Calculated properties

TiV3O6 [R3], +1% biaxial strain in the (0001) plane | GGA-PBE | net moment 0.13 μB per atom
Ta7Mn6Si8 [P2/m] | GGA-PBE | net moment 0.00 μB per atom